Bi2CuIrO8 (Cmmm) by r2SCAN meta-GGA (remark: metallic, and in good metals electrons carry most of the heat) -> bulk over shear modulus 2.41, longitudinal sound speed 5.04 km/s, transverse sound speed 2.60 km/s, mean sound speed 2.92 km/s, Debye temperature 375 K, minimum lattice thermal conductivity 1.1 W/(m K)
C2H5ClZn (Pbca) by r2SCAN+rVV10 -> energy of formation -0.3 eV per atom
Ge3SiZr4 (Pm) by r2SCAN meta-GGA (remark: metallic, and in good metals electrons carry most of the heat) -> bulk over shear modulus 1.68, longitudinal sound speed 5.98 km/s, transverse sound speed 3.44 km/s, mean sound speed 3.82 km/s, Debye temperature 430 K, minimum lattice thermal conductivity 1.0 W/(m K)
RhY3Zn8 (R3m) by r2SCAN meta-GGA -> mean Bader basin volume (Y) 15.9 Å³, mean Bader basin volume (Rh) 22.5 Å³, mean Bader basin volume (Zn) 17.3 Å³
Am2O7ScTa (Imma) by r2SCAN shifted to the HSE06 gap -> refractive index at long wavelengths 2.15, electronic permittivity 4.60, refractive index at 589 nm 2.24, birefringence at long wavelengths 0.075, birefringence at 589 nm 0.104, onset of direct absorption at 1 per μm 2.75 eV
BrCl6Nb3S (P3m1) by r2SCAN+rVV10 shifted to the HSE06 gap -> refractive index at 589 nm (across c) 2.14, refractive index at 589 nm (along c) 2.57
F9RbV3 (P6/mmm) by r2SCAN+U -> nearest neighbours (V–F) 1.95 Å, nearest neighbours (Rb–F) 3.27 Å
Nb3V3Sb2 (R32) by r2SCAN meta-GGA -> interband ε2 (3 eV) 18, interband ε2 (5 eV) 8.6